DFT results

r²SCAN+rVV10//rev-vdW-DF2 predicts that SiH2CH3 adsorbed on Si-terminated CoSi2(111) precovered with 2.7 Me-amd per nm² (1.49 nm² cell, Me-amd: N,N'-dimethylacetamidinate) (remark: the same calculation in rev-vdW-DF2 missed its lab check on clean surfaces; an adsorbed state may be short-lived; the layer has a lower arrangement that the search missed) has a formation energy referenced to gas-phase CH4, SiH4 and H2 of -0.67 eV.
optB88-vdW//rev-vdW-DF2 gives CH2C on Al-terminated NiAl(100) (remark: the same calculation in rev-vdW-DF2 missed its lab check) a formation energy relative to CH4(g) and H2(g) of 1.88 eV.
r²SCAN+rVV10//rev-vdW-DF2 predicts that Ru(cyclo[CCHCHCHCHCH]) adsorbed on Ru/Si-terminated CsCl-type RuSi(110) precovered with 14.4 Si per nm² (0.97 nm² cell) (remark: the same calculation in rev-vdW-DF2 missed its lab check on clean surfaces; the surface itself rearranges) has a formation energy, ΔE_form, using solid Ru, CH4 gas and H2 gas as references of 6.61 eV.
rev-vdW-DF2 predicts that CH3CH2O adsorbed on Ir(111) precovered with 2.9 PF3 per nm² (1.03 nm² cell) (remark: this method missed its lab check on clean surfaces) has a formation energy referenced to gas-phase CH4, H2O and H2 of 1.49 eV and a change in E_ads with respect to the pristine surface (positive = less strongly bound) of 0.01 eV.
optB88-vdW//rev-vdW-DF2 gives the CCCHCHCHCH ring adsorbed on Rh(100) (remark: the same calculation in rev-vdW-DF2 missed its lab check) a formation energy relative to CH4(g) and H2(g) of 5.37 eV.